Crystal; System; Functional; Remark; Energy relative to the polar Pca21 phase [meV per formula unit]
antipolar orthorhombic (Pbca) Hf0.5Zr0.5O2 with Ca on 3.12% of the cation sites and W on 3.12% of the cation sites; stress-free, one quasi-random Hf15Zr15CaWO64 cell; DFT (PBEsol); not checked against measurements; -14.5
calcium and tungsten co-doped tetragonal-phase ZrO2 (P42/nmc), at 3.12% and 3.12% of cation sites, respectively; stress-free, one quasi-random Zr30CaWO64 cell; DFT (r2SCAN); the same calculation in r2SCAN+rVV10 missed its lab check; 14.0